DFT results

gas-phase reaction SiMe3(NHSiMe3) + H2O → SiMe2(NHSiMe3)(OH) + CH4 by ωB97M(2)//PBE0-D3(BJ) => enthalpy of reaction at 298 K -112.6 kJ mol⁻¹
the gas-phase abstraction B(CH3)3 + H → B(CH2)(CH3)2 + H2 by ωB97M-V//ωB97X-D3(BJ) => ΔH_rxn at 298 K -30.4 kJ mol⁻¹, Δ_rG(100 °C, 1 bar) -39.8 kJ mol⁻¹, Δ_rG(200 °C, 1 bar) -43.0 kJ mol⁻¹, Δ_rG(300 °C, 1 bar) -46.4 kJ mol⁻¹, Δ_rG(400 °C, 1 bar) -49.8 kJ mol⁻¹
homogeneous gas reaction in which MoCl5 and SiH2Cl2 swap ligands to yield MoHCl4 and SiHCl3 by ωB97M-V//ωB97X-D3(BJ) (remark: not checked against measurements) => ΔH_rxn at 298 K -49.0 kJ mol⁻¹, Δ_rG(100 °C, 1 bar) -52.1 kJ mol⁻¹, Δ_rG(200 °C, 1 bar) -52.7 kJ mol⁻¹, Δ_rG(300 °C, 1 bar) -53.3 kJ mol⁻¹, Δ_rG(400 °C, 1 bar) -53.8 kJ mol⁻¹
gas-phase oxidative addition Ir(MeCp) + H2O → IrH(MeCp)(OH) by PBE0-D3(BJ)//ωB97X-D3(BJ) (remark: the same calculation in ωB97M-V missed its lab check on transition metals' reaction enthalpies; strong spin-orbit coupling is left out) => ΔH_rxn at 298 K -270.7 kJ mol⁻¹
gas-phase reaction SiH2(NMe2)2 + NH3 → SiH(NH2)(NMe2)2 + H2 by PBE0-D3(BJ) => enthalpy of reaction at 298 K -52.3 kJ mol⁻¹, ΔS_rxn at 298 K and 1 bar -36 J/(mol K)
gas-phase abstraction from Al(CH3)3 by atomic hydrogen to form Al(CH2)(CH3)2 and H2 by CCSD(T)//ωB97X-D3(BJ) => ΔH_rxn at 298 K -26.9 kJ mol⁻¹
gas-phase ligand exchange Ni(CH2CHCH2)Cp + Zn(C2H5)2 → Ni(C2H5)Cp + Zn(CH2CHCH2)(C2H5) by PW6B95-D3(BJ)//ωB97X-D3(BJ) (remark: not checked against measurements) => ΔH_rxn at 298 K 94.4 kJ mol⁻¹
the gas-phase reaction Mo(NEtMe)4 → Mo(NHMe)(NEtMe)3 + C2H4 by r2SCAN-D4//PBE0-D3(BJ) (remark: not checked against measurements) => enthalpy of reaction at 298 K 93.2 kJ mol⁻¹